Simulation summary

- AlCu (#187): DFT-LDA density of states N(E) averaged over approximately E_F ± 0.2 eV 0.219 states/eV per atom, Fermi velocity averaged over the Fermi surface 8.216 10⁵ m/s
- PtNiAlAs (Pmn21), (100) surface, 7.4 Å film: DFT-LDA density of states N(E) averaged over approximately E_F ± 0.2 eV 0.504 states/eV per atom
- Au2Ag (P-3m1), (0001) surface, 7.0 Å film: PBEsol+D3(BJ) density of states N(E) averaged over approximately E_F ± 0.2 eV 0.300 states/eV per atom
- Ta5NbN6 (#189), (10-10) surface, slab thickness = 9.0 Å: r2SCAN meta-GGA density of states N(E) averaged over approximately E_F ± 0.2 eV 0.351 states/eV per atom
- Pt2Mo-type VNi2 (#71), (001) surface, slab thickness = 7.5 Å: GGA-PBE density of states N(E) averaged over approximately E_F ± 0.2 eV 1.417 states/eV per atom
- GaPb2Sn2 (P2/c): DFT-LDA density of states N(E) averaged over approximately E_F ± 0.2 eV 0.440 states/eV per atom
- W2SiGe3 (#38), (010) surface, slab thickness = 4.7 Å: GGA-PBE density of states N(E) averaged over approximately E_F ± 0.2 eV 0.621 states/eV per atom
- hcp metallic silver (#194), (0001) surface, slab thickness = 21.1 Å: GGA-PBE density of states N(E) averaged over approximately E_F ± 0.2 eV 0.305 states/eV per atom
- Ga2TeSe (#166), (11-20) surface, slab thickness = 4.0 Å: GGA-PBEsol (remark: doubtful) density of states N(E) averaged over approximately E_F ± 0.2 eV 0.396 states/eV per atom
- TiNbGe2 (#65), (100) surface, slab thickness = 3.6 Å: DFT-LDA density of states N(E) averaged over approximately E_F ± 0.2 eV 1.428 states/eV per atom
- Ge4Si3C (#160): r2SCAN meta-GGA density of states N(E) averaged over approximately E_F ± 0.2 eV 0.065 states/eV per atom
- SnGe (P-3m1), (10-10) surface, 11.1 Å film, hydrogen-capped: GGA-PBE (remark: doubtful) density of states N(E) averaged over approximately E_F ± 0.2 eV 0.048 states/eV per atom
- L10 NiFe (#123): r2SCAN meta-GGA density of states N(E) averaged over approximately E_F ± 0.2 eV 0.554 states/eV per atom, Fermi velocity averaged over the Fermi surface 5.583 10⁵ m/s, degree of spin polarisation around E_F -54.33 %, maximum local spin moment 2.860 μ_B; vs measured: Fe0.5Ni0.5 (alloy, Fm-3m): ordered moment 2.6 μB (for Fe, neutron diffraction and magnetometry)
- α-elemental bismuth, (11-20) surface, slab thickness = 13.7 Å: DFT-LDA density of states N(E) averaged over approximately E_F ± 0.2 eV 0.311 states/eV per atom
- BeNi (#221), (110) surface, slab thickness = 9.1 Å: r²SCAN+rVV10 density of states N(E) averaged over approximately E_F ± 0.2 eV 0.391 states/eV per atom
- TaWGe4 (#65): WC density of states N(E) averaged over approximately E_F ± 0.2 eV 0.280 states/eV per atom
- VP (vanadium monophosphide), thin film exposing the (10-10) face, ca. 8 Å thick, outermost phosphorus exchanged for selenium: WC density of states N(E) averaged over approximately E_F ± 0.2 eV 1.023 states/eV per atom, maximum local spin moment 0.000 μ_B
- Hf4AuCu (C2/m), (100) surface, 5.7 Å film: GGA-PBE density of states N(E) averaged over approximately E_F ± 0.2 eV 2.231 states/eV per atom
- Ti2HfCN2 (#44): r2SCAN meta-GGA density of states N(E) averaged over approximately E_F ± 0.2 eV 0.359 states/eV per atom
- NiAgCu2 (#11): BLYP density of states N(E) averaged over approximately E_F ± 0.2 eV 0.492 states/eV per atom
- NbN (niobium(III) nitride), thin film exposing the (10-10) face, ca. 8 Å thick, outermost niobium exchanged for zirconium: DFT-LDA density of states N(E) averaged over approximately E_F ± 0.2 eV 0.429 states/eV per atom
- MoReS4 (#51), two-dimensional structure, 2L: rev-vdW-DF2 density of states N(E) averaged over approximately E_F ± 0.2 eV 0.497 states/eV per atom
- Fe3Ni2 (#12), (100) surface, slab thickness = 5.7 Å: GGA-PBEsol density of states N(E) averaged over approximately E_F ± 0.2 eV 1.118 states/eV per atom, degree of spin polarisation around E_F -58.59 %, maximum local spin moment 2.622 μ_B
- RuCoNiGe6 (#44), (110) surface, slab thickness = 9.8 Å: GGA-PBEsol density of states N(E) averaged over approximately E_F ± 0.2 eV 0.611 states/eV per atom